Formula & Symmetry & Functional & Fermi-level DOS including spin-orbit effects [per eV per atom] & Binding energy per atom relative to free atoms (SOC included) [eV atom⁻¹] \\
\hline
orthorhombic Fe$_2$Ir & Cmcm & r2SCAN meta-GGA & 0.43 & 5.35 \\
monoclinic Hf$_4$Ta$_2$Al$_3$C$_3$ & C2/c & r2SCAN meta-GGA & 0.28 & 6.80 \\